{"formula": "GaAl4As4Sb", "sg": "F222, orthorhombic", "case": "indium dopant on an aluminum site (next to 2 As and 2 Sb), site fraction 1/12", "xc": "DFT-PBEsol", "computed largest energy gap near the Fermi level [eV]": 0.708, "computed occupied-unoccupied gap [eV]": 0.708}
{"formula": "ScIBr", "sg": "P21/m", "case": "Se substituting for Br, 1 in 8", "xc": "r2SCAN+D3(BJ)", "DOS within ~0.4 eV of E_F [states/eV per atom]": 0.684}
{"formula": "YNb2Pd9", "sg": "I4/mmm", "case": "Zn substituting for Pd (site 1 of 4), 1 in 18", "xc": "optPBE-vdW", "remark": "doubtful: it includes the strain energy of another functional's geometry", "substitution energy E_sub [eV]": 0.72}
{"formula": "La2Cu2O5", "sg": "Pbam, orthorhombic", "case": "tungsten dopant on a lanthanum site, site fraction 1/8", "xc": "optB88-vdW", "DOS within ~0.4 eV of E_F [states/eV per atom]": 0.201}
{"formula": "MgMnO2", "sg": "P21/m, monoclinic", "xc": "DFT-r2SCAN", "unit-cell parameter a [angstrom]": 7.428, "unit cell dimension b [angstrom]": 3.053, "lattice parameter c [angstrom]": 7.517}
{"formula": "monoclinic Ba2BiTaO6", "case": "germanium dopant on a tantalum site, site fraction 1/4", "xc": "r2SCAN+rVV10", "largest local spin magnetic moment μ_spin [μ_B]": 0.049}
{"formula": "Li2InGaS4", "sg": "I-4, tetragonal", "case": "lead dopant on a gallium site, site fraction 1/4", "xc": "DFT-r2SCAN", "remark": "doubtful", "total magnetization of the cell [μ_B]": 0.111, "largest local spin magnetic moment μ_spin [μ_B]": 0.018}
{"formula": "alpha-Na2UO4 (100) surface", "case": "5.7 Å thick film", "xc": "DFT-HSE06", "E_vac − E_CBM [eV]": 2.38}